DFT results

PET-MAD-S 1.6 (machine-learned potential) predicts that CaPtSiGe₂ (space group I4mm) has a shear modulus (Hill average) of 28.83 GPa, a Young's modulus (Hill average) of 77.92 GPa, an elastic constant C11 of 113.6 GPa, an elastic constant C12 of 74.24 GPa, an elastic constant C13 of 69.40 GPa and an elastic constant C33 of 134.9 GPa.
MACE-MPA-0 (machine-learned potential) gives Ba₂Bi₂S₅ (space group C2/m) a shear modulus (Hill average) of 15.20 GPa, a Young's modulus (Hill average) of 41.17 GPa, a Poisson's ratio (Hill average) of 0.354, a longitudinal speed of sound in a polycrystal of 3.635 km/s, a transverse speed of sound in a polycrystal of 1.726 km/s and an elastic Debye temperature of 184.3 K.